double perovskite WNiCa₂O₆ by r²SCAN+U+rVV10 -> incompressibility 165 GPa
Mg₃Tl₂Cl₈ in C2/m, substitutional S impurity at the Cl site by the study of a defect (r²SCAN+rVV10, against HSE06's band edges) -> defect formation energy (DFE) with EF at the center of the band gap, under defect-favoring growth conditions 0.58 eV
Cu₇AsS₆ in P2₁3 by r2SCAN meta-GGA -> E_f -0.2 eV/atom
HfGeS₃ in Pnma by r²SCAN+rVV10 -> E_f -1.2 eV/atom
ScZnKTe₃ in Cmcm, (041) face by r²SCAN+rVV10 -> surface energy γ 0.4 J m-2
wurtzite-derived WZn₃N₄ by HSE06 hybrid DFT -> calculated minimum direct band gap 4.08 eV
TaTi₁₅Cu₈O₄₀ in P1 by HSE06 hybrid DFT -> calculated energy gap 1.5 eV
ZnBeSe2 in I-42d by DD-RSH-CAM with spin-orbit coupling -> calculated DD-RSH-CAM minimum direct gap minus fundamental gap 0.00 eV
Na3SnF7 in Imma by r²SCAN+rVV10 -> incompressibility 25 GPa
WSi15C16 in Cm, element: W by a learned potential, harmonic, on a structure that the potential relaxed and DFT didn't -> frequency of the softest zone-centre optic mode with a machine-learning interatomic potential (negative when imaginary) 115 1/cm, maximum phonon frequency at Γ from a machine-learned interatomic potential (no NAC) 884 1/cm, MLIP-predicted frequency of the softest cell-doubling mode (negative for an unstable mode) 92 1/cm, imaginary soft-mode frequency from an ML potential (most negative value, 0 if none) 0 1/cm, upper limit of the phonon spectrum predicted by an ML potential 956 1/cm, average phonon frequency from a machine-learning interatomic potential 583 1/cm
h-lithium manganese borate by r²SCAN+U -> maximum local moment m_max 4.14 μB, magnetization 0.00 T, FM stabilisation energy against the most favourable competing order -15 meV per magnetic atom
MgZn2As2 in P-3m1 by r2SCAN meta-GGA -> incompressibility 70 GPa
AlZn₄ in R-3m, (0001) face by r2SCAN meta-GGA (remark: on (0001), next to Zn) -> r2SCAN CO₂* dissociation barrier 1.31 eV, Ea(CO₂(g) dissociative adsorption, r2SCAN) 1.236 eV, r²SCAN co-adsorption energy of adjacent CO₂ fragments 0.50 eV, transition-state (TS) energy for CO₂ splitting at the r2SCAN level 1.24 eV
Sr₂Sc₂B₄O₁₁ in P-1 by DD-r²SCANH with spin-orbit coupling -> offset of the lowest direct gap above the band gap computed with DD-r²SCANH 0.04 eV
InHf₃N in Cmcm, isolated Nb solute atom by r2SCAN meta-GGA -> niobium heat of solution 0.27 eV, enthalpy of solution of Nb at saturation 0.27 eV, lattice volume change per dissolved niobium atom -2.8 Å^3
ReBi₁₆Lu₁₅O₄₈ in P1 by r2SCAN meta-GGA (remark: the magnetic order is undecided) -> net magnetic moment μ 0.0 Bohr magnetons per atom
Na₃B₅O₈S in P2₁/c, (100) face by r2SCAN meta-GGA -> IP 4.6 eV
Fe8Co in R-3 by r2SCAN meta-GGA -> density 8.02 g/cc, energy above the convex hull of competing phases 5 meV per atom, cohesive energy 4.73 eV/atom, N(EF) 0.66 per eV per atom
aluminium tantalate in C2/m by the RPA on formation and cohesion (on r²SCAN's orbitals) -> formation energy in the random phase approximation -3.19 eV/atom, RPA cohesive energy 6.70 eV/atom
HgAgSr₂ in Amm2 by r²SCAN+rVV10 -> mean atomic volume 32 Å³/atom
Li2SiO3 in Cmc21, (010) surface by HSE06, as a correction to r²SCAN+rVV10 -> E_vac − E_VBM (HSE06) 7.70 eV, EA (HSE06) 0.47 eV
Nb2CuSi2 in P4/mbm, (201) surface by r2SCAN meta-GGA -> surface energy γ 1.8 J m-2
Os₂ZrSc in Fm-3m by r2SCAN meta-GGA -> density 12.67 g/cc, energy above the convex hull of competing phases 6 meV per atom, cohesive energy 7.00 eV/atom, N(EF) 0.49 per eV per atom
Cd₆Ag₆Ca in Immm by r²SCAN+rVV10 -> net magnetic moment μ 0.0 Bohr magnetons per atom